Computed values

compound & space group & system & functional & calculated bandgap energy [eV] & lab value \\
\hline
tetragonal Cl1 Cs4 F1 Ga2 H8 & I4/mmm & - & hybrid DFT (HSE06) & 1.8 & - \\
orthorhombic Co3 Si1 & Cmcm & - & DFT-PBEsol & 0.0 & Co3 Si1 (phase not stated): band gap = 0 eV (metallic, no gap) \\
orthorhombic Cu2 Te1 & Cmcm & sheet, 2L & rVV10 & 0.0 & bulk Cu2 Te1 (phase not stated): band gap = 1.04 eV (300 K, indirect) \\
hexagonal Ca3 S1 Te2 & P6_3/mmc & (10-10)-oriented surface, t_film = 3.7 Å & hybrid DFT (HSE06) & 1.4 & - \\
ScHf2N3 & P-3m1 & (10-10) surface, 11.0 Å film & DFT (r2SCAN) & 0.0 & - \\
monoclinic ordered W0.8Mo0.2S1.4Se0.6 & Cm & - & HSE06+D3(BJ) & 1.5 & - \\
tetragonal Ag1 Cl6 Cu1 Tl2 & I4/mmm & (1 0 0)-oriented surface, t_film = 6.9 Å & hybrid DFT (HSE06) & 1.0 & - \\
Hf2 Te1 & - & (100) film, approximately 8 Å thick & HISS & 0.0 & - \\
rhombohedral Ag1 In1 Sn1 & R3m & (11-20)-oriented surface, t_film = 5.0 Å & HSE12s & 0.0 & - \\
In2 Ni2 Sr1 & - & (001) film, around 10 Å in thickness, indices relative to the ordered structure's axes, outermost In exchanged for Al & mBEEF & 0.0 & - \\
WCo2Pt & I-4m2 & (100) surface, 7.3 Å film & DFT-PBEsol & 0.0 & - \\
Hf3ZrC2N2 & R3m & (11-20) surface, 4.8 Å film & HISS & 0.0 & - \\
tetragonal Al3 Ga1 La1 & I4mm & (1 0 0)-oriented surface, t_film = 8.5 Å & hybrid DFT (HSE06) & 0.0 & - \\
tetragonal Co1 Pt4 V5 & P4/mmm & (1 1 0)-oriented surface, t_film = 5.6 Å & hybrid DFT (HSE06) & 0.0 & - \\
tetragonal ordered HgS0.5Se0.5 & I-42d & (1 1 0)-oriented surface, t_film = 10.6 Å & hybrid DFT (HSE06) & 1.1 & - \\
cubic F6 Li1 P1 & Fm-3m & (0 0 1)-oriented surface, t_film = 14.6 Å & EV93 & 7.6 & - \\